Calculated properties

At the r²SCAN+rVV10 level, a gain peak (mostly the Mo-N stretch of N bonded to C and Mo) in the infrared difference spectrum (after less before, reacting groups only, field normal to the surface, 20 cm-1 line width) of the step O-H* + Mo(NtBu)2(NMe2)2 → O-Mo(NtBu)2(NMe2)* + HNMe2 on α-cristobalite SiO2(101) with 4.9 single silanols per nm² (1.6 nm² cell) (remark: not checked against measurements; the product may have lower forms) shows a per-cell gain in infrared absorption intensity, given as that of one equally tall line of 4.7 km/mol.
According to r²SCAN+rVV10, a gain peak (mostly the antisymmetric Ge-H stretch of GeH3 bonded to Ge) in the infrared difference spectrum (after less before, reacting groups only, field normal to the surface, 20 cm-1 line width) of the step Ge2H6(g) → GeH3* + GeH3* (at neighbouring atoms of two dimers in one row (bare Si and bare Ge)) on otherwise H-covered Si(001)-2×1 (2.4 nm² cell) (remark: not checked against measurements; this method's intensities are noisy on Si and Ge, and weak ones by twofold or more; the product may have lower forms) has a per-cell gain in infrared absorption intensity, given as that of one equally tall line of 24 km/mol.